First-principles data

Fe3CaGe2 (space group P6_3/mmc); r2SCAN; theoretical band gap: 0.0 eV